Computed values

Task: estimate the HSE12 result for Sc₆Sn₂N (111) [Fm-3m] (d_slab = 15.4 Å).
Answer: work function 3.86 eV

Q: What does SevenNet-0 (machine-learned potential) give for Cr substituting for Ir in MoIr3 [P63/mmc] (1 in 18)?
A: The substitution energy is 0.20 eV.